With GFN1-xTB (tight binding), we obtain for GeSi9 (I-4) (-2.4% biaxial strain in the (001) plane) a total energy per atom referenced to zero strain of 10.83 meV per atom and a direction-averaged in-plane stress σip (positive for tension) of -3.365 GPa.
Calculations on In2PAs (P-4m2, tetragonal) (ε_biax = +0.8% in the (110) plane) with DFT (PBEsol) yield a total energy per atom referenced to zero strain of 0.682 meV per atom and a direction-averaged in-plane stress σip (positive for tension) of 0.601 GPa.
Calculations on polar orthorhombic hafnium oxide (Pca2_1, orthorhombic) ((001) biaxial strain, ε∥ = +1.5%, ε⊥ = 0) with DFT (PBEsol) yield a total energy per atom referenced to zero strain of 8.130 meV per atom and a direction-averaged in-plane stress σip (positive for tension) of 7.840 GPa.
Calculations on GeSiO4 (C222_1, orthorhombic) (ε_biax = +1% in the (010) plane) with r2SCAN meta-GGA yield a total energy per atom referenced to zero strain of 0.421 meV per atom and a direction-averaged in-plane stress σip (positive for tension) of 0.466 GPa.
With PET-OMAD-S (machine-learned potential), we obtain for RbAuSe (Cmcm) (+4.5% shear strain between [001] and [010]) a total energy per atom referenced to zero strain of 2.462 meV per atom and a σ_shear of 0.556 GPa.
With GFN1-xTB (tight binding), we obtain for wurtzite boron nitride (ε_biax = +1.5% in the (10-10) plane) a total energy per atom referenced to zero strain of 8.125 meV per atom and a direction-averaged in-plane stress σip (positive for tension) of 14.31 GPa.
With DFT (PBEsol), we obtain for a nanosheet of gallium selenide (GaSe) (strained -2% along both in-plane axes) a total energy per atom referenced to zero strain of 8.306 meV per atom and a mean normal membrane stress (tension positive) of -2.158 N/m.
With PET-OMAD-S (machine-learned potential), we obtain for CdZn4S4Te (R3m, rhombohedral) (ε_biax = +2% in the (0001) plane) a total energy per atom referenced to zero strain of 6.499 meV per atom and a direction-averaged in-plane stress σip (positive for tension) of 2.322 GPa.
With PET-OMat-S (machine-learned potential), we obtain for cubic SrVO3 (ε_biax = -1% in the (110) plane) a total energy per atom referenced to zero strain of 2.265 meV per atom and a direction-averaged in-plane stress σip (positive for tension) of -3.091 GPa.
Calculations on Hg2ZnTe3 (Imm2) (+3% uniaxial strain along [010], other dimensions held) with CHGNet 0.3.0 (machine-learned potential) yield a total energy per atom referenced to zero strain of 2.684 meV per atom and a uniaxial tensile stress (negative in compression) of 0.720 GPa.
With MACE-MPA-0 (machine-learned potential), we obtain for zirconium niobium titanium oxide (ZrNbTi2O8) (C222, orthorhombic) (ε_biax = +2.4% in the (010) plane) a total energy per atom referenced to zero strain of 9.193 meV per atom and a direction-averaged in-plane stress σip (positive for tension) of 4.616 GPa.
Calculations on Rb2ClBr (P4/mmm) (+3% biaxial strain in the (001) plane) with DFT (PBE) yield a total energy per atom referenced to zero strain of 7.094 meV per atom and a direction-averaged in-plane stress σip (positive for tension) of 1.047 GPa.
Calculations on thallium iron oxide (TlFeO3) (R-3c, rhombohedral) (ε_biax = -3% in the (10-10) plane) with MACE-MPA-0 (machine-learned potential) yield a total energy per atom referenced to zero strain of 2.670 meV per atom and a direction-averaged in-plane stress σip (positive for tension) of -3.841 GPa.
Calculations on Ni2AsSb (P-6m2, hexagonal) (+3% [11-20] uniaxial strain) with MACE-MPA-0 (machine-learned potential) yield a total energy per atom referenced to zero strain of 5.453 meV per atom and a uniaxial tensile stress (negative in compression) of 3.655 GPa.
With SevenNet-0 (machine-learned potential), we obtain for WMo (Cmme) (+1.5% biaxial strain in the (001) plane, other dimensions held) a total energy per atom referenced to zero strain of 13.32 meV per atom and a direction-averaged in-plane stress σip (positive for tension) of 8.447 GPa.
Calculations on cubic K2SnBr6 (Fm-3m) (-1.5% biaxial strain in the (110) plane) with DFT (PBE) yield a total energy per atom referenced to zero strain of 0.986 meV per atom and a direction-averaged in-plane stress σip (positive for tension) of -0.303 GPa.